[r2SCAN+rVV10] one H2 molecule on free-standing monolayer 1H-WSe2 with one Se vacancy in the upper face, in its physisorption well on the upper side (remark: the molecule can also react with the sheet): H-H bond length in the molecule = 0.745 Å, largest displacement of an atom of the sheet = 0.00 Å, net spin moment = 0.00 μB